K2LuAlO4 (space group P2/m) by PBEsol => static dielectric constant κ 20